DFT results

With r2SCAN+rVV10, we obtain for amorphous Si48Al32B20 oxide (remark: a learned potential made the glass) a mean Born charge (Al) of 2.68 e, a mean Born charge (B) of 2.18 e, a mean Born charge (O) of -1.62 e and a mean Born charge (Si) of 3.18 e.
With r2SCAN+rVV10, we obtain for (ZnO)₀.₅₈(SiO₂)₀.₃(WO₃)₀.₁₂ glass (remark: a learned potential made the glass) a mean Born charge (O) of -1.83 e, a mean Born charge (Si) of 3.28 e, a mean Born charge (W) of 4.95 e and a mean Born charge (Zn) of 2.16 e.
With r2SCAN+rVV10, we obtain for (ZnO)₀.₇₉(SiO₂)₀.₂₁ glass (remark: a learned potential made the glass) a mean Born charge (O) of -1.89 e, a mean Born charge (Si) of 3.15 e and a mean Born charge (Zn) of 2.06 e.
With r2SCAN+rVV10, we obtain for amorphous Al29Ta27Hf25Si19 oxide (remark: a learned potential made the glass) a mean Born charge (Al) of 3.01 e, a mean Born charge (Hf) of 4.76 e, a mean Born charge (O) of -2.12 e, a mean Born charge (Si) of 3.54 e and a mean Born charge (Ta) of 5.38 e.
With r2SCAN+rVV10, we obtain for Si₀.₇₉B₀.₂₁O₁.₂₈₆N₀.₄₀₆ glass (remark: a learned potential made the glass; the cells have voids) a mean Born charge (B) of 2.03 e, a mean Born charge (N) of -1.94 e, a mean Born charge (O) of -1.68 e and a mean Born charge (Si) of 3.19 e.
Calculations on amorphous Sn70Si21Ga9 oxide with r2SCAN+rVV10 (remark: a learned potential made the glass) yield a mean Born charge (Ga) of 2.99 e, a mean Born charge (O) of -1.94 e, a mean Born charge (Si) of 3.42 e and a mean Born charge (Sn) of 4.01 e.
Calculations on amorphous Hf93Ge7 oxide with r2SCAN+rVV10 (remark: a learned potential made the glass) yield a mean Born charge (Ge) of 3.79 e, a mean Born charge (Hf) of 4.98 e and a mean Born charge (O) of -2.45 e.
Calculations on As₂₂Se₇₈ glass (at.%) with r2SCAN+rVV10 (remark: a learned potential made the glass) yield a mean Born charge (As) of 1.73 e and a mean Born charge (Se) of -0.49 e.
With r2SCAN+rVV10, we obtain for amorphous Sb50Se50 (remark: a learned potential made the glass) a mean Born charge (Sb) of 2.30 e and a mean Born charge (Se) of -2.30 e.
Calculations on (Al₂O₃)₀.₅₁(B₂O₃)₀.₄₉ glass with r2SCAN+rVV10 (remark: a learned potential made the glass) yield a mean Born charge (Al) of 2.79 e, a mean Born charge (B) of 2.20 e and a mean Born charge (O) of -1.67 e.
Calculations on (SiO₂)₀.₈₅₇(B₂O₃)₀.₁₄₃ glass with r2SCAN+rVV10 (remark: a learned potential made the glass; the cells have voids) yield a mean Born charge (B) of 2.24 e, a mean Born charge (O) of -1.59 e and a mean Born charge (Si) of 3.22 e.
With r2SCAN+rVV10, we obtain for Ge₂₆Si₅Se₆₉ glass (at.%) (remark: a learned potential made the glass) a mean Born charge (Ge) of 2.32 e, a mean Born charge (Se) of -1.04 e and a mean Born charge (Si) of 2.29 e.
With r2SCAN+rVV10, we obtain for (SnO₂)₀.₈₃₇(In₂O₃)₀.₁₃₄(Ga₂O₃)₀.₀₂₉ glass (remark: a learned potential made the glass) a mean Born charge (Ga) of 3.04 e, a mean Born charge (In) of 3.38 e, a mean Born charge (O) of -2.09 e and a mean Born charge (Sn) of 4.10 e.
With r2SCAN+rVV10, we obtain for amorphous Sn68In18W8Zn6 oxide (remark: a learned potential made the glass) a mean Born charge (In) of 3.45 e, a mean Born charge (O) of -2.10 e, a mean Born charge (Sn) of 4.16 e, a mean Born charge (W) of 5.90 e and a mean Born charge (Zn) of 2.24 e.
With r2SCAN+rVV10, we obtain for amorphous Hf79Zr21 oxynitride with 7% N (remark: a learned potential made the glass) a mean Born charge (Hf) of 5.03 e, a mean Born charge (N) of -3.17 e, a mean Born charge (O) of -2.57 e and a mean Born charge (Zr) of 5.15 e.
With r2SCAN+rVV10, we obtain for (La₂O₃)₀.₁₉(ZrO₂)₀.₃₄₅(MgO)₀.₂₅(HfO₂)₀.₂₁₄ glass (remark: a learned potential made the glass) a mean Born charge (Hf) of 4.78 e, a mean Born charge (La) of 4.16 e, a mean Born charge (Mg) of 2.07 e, a mean Born charge (O) of -2.48 e and a mean Born charge (Zr) of 4.86 e.
With r2SCAN+rVV10, we obtain for amorphous Si62P30Y8 oxide (remark: a learned potential made the glass) a mean Born charge (O) of -1.60 e, a mean Born charge (P) of 3.51 e, a mean Born charge (Si) of 3.31 e and a mean Born charge (Y) of 3.65 e.
Calculations on In₂O₃–ZnO glass (66.7 mol% In₂O₃, 33.3 mol% ZnO) with r2SCAN+rVV10 (remark: a learned potential made the glass) yield a mean Born charge (In) of 3.24 e, a mean Born charge (O) of -2.16 e and a mean Born charge (Zn) of 2.16 e.
Calculations on Si₆₃H₁₉N₁₈ glass (ρ = 2.310 g/cm³) with r2SCAN+rVV10 (remark: a learned potential made the glass) yield a mean Born charge (H) of -0.56 e, a mean Born charge (N) of -3.09 e and a mean Born charge (Si) of 1.06 e.
With r2SCAN+rVV10, we obtain for (Ga₂O₃)₀.₃₂(In₂O₃)₀.₃₂(ZnO)₀.₃₆₁ glass (remark: a learned potential made the glass) a mean Born charge (Ga) of 2.89 e, a mean Born charge (In) of 3.23 e, a mean Born charge (O) of -2.06 e and a mean Born charge (Zn) of 2.16 e.
Calculations on (HfO₂)₀.₅₈(SiO₂)₀.₂₉(TiO₂)₀.₁₃ glass with r2SCAN+rVV10 (remark: a learned potential made the glass) yield a mean Born charge (Hf) of 4.88 e, a mean Born charge (O) of -2.24 e, a mean Born charge (Si) of 3.65 e and a mean Born charge (Ti) of 4.53 e.
With r2SCAN+rVV10, we obtain for amorphous As30Ge24S26Se20 (remark: a learned potential made the glass) a mean Born charge (As) of 0.43 e, a mean Born charge (Ge) of 2.32 e, a mean Born charge (S) of -1.60 e and a mean Born charge (Se) of -1.28 e.
With r2SCAN+rVV10, we obtain for amorphous Ti63Si24La13 oxide (remark: a learned potential made the glass) a mean Born charge (La) of 4.43 e, a mean Born charge (O) of -2.32 e, a mean Born charge (Si) of 3.78 e and a mean Born charge (Ti) of 4.77 e.
With r2SCAN+rVV10, we obtain for Si₀.₉₄Zr₀.₀₆O₀.₀₉₆N₁.₂₇ glass (remark: a learned potential made the glass) a mean Born charge (N) of -2.51 e, a mean Born charge (O) of -2.14 e, a mean Born charge (Si) of 3.32 e and a mean Born charge (Zr) of 4.56 e.